Computed values

Within r2SCAN ΔSCF on r2SCAN+rVV10 geometries, a surface Ru atom (bonded to 9 Ru, and to 2 C of the adsorbate; 1.0 Å below the adsorbate-free surface's top heavy atom) beside intact adsorbed Pt(MeCp)Me3 on O(2×2)/Ru(0001) surface with hcp-site O at 1/4 ML coverage (surface concentration Γ = 0.99 nm⁻²) (remark: its lab check passed, but had no case like this; partly dissociated, with a bond stretched by over 18%) is found to have a core-level Ru 3d5/2 binding energy (from the Fermi level, calibrated to one measured line) of 279.58 eV, a core-level Ru 3d5/2 binding-energy shift (relative to the substrate's own line) of -0.41 eV, an initial-state part of the Ru 3d5/2 shift (relative to the substrate's own line) of -0.37 eV and a final-state (screening) part of the Ru 3d5/2 shift (relative to the substrate's own line) of -0.04 eV.